## FeSi-type ruthenium monosilicide
r2SCAN with spin–orbit coupling results
remark: The undoped crystal's own electrons and holes change the coefficient by 10 μV/K or more up to 10¹⁹ per cm³ at 300 K, up to 10²¹ at 600 K and up to 10²¹ at 900 K, and the second set's often at heavier doping and lower temperature too. Those values, of which some even have their sign reversed, hang on the gap, and on giving electrons and holes the same relaxation time. HSE06 gives these bands a gap of 0.64 eV
intrinsic σ/τ at 300 K: 0.23 ×10¹⁸ per Ω m s
intrinsic σ/τ at 600 K: 4.3 ×10¹⁸ per Ω m s
intrinsic σ/τ at 900 K: 13 ×10¹⁸ per Ω m s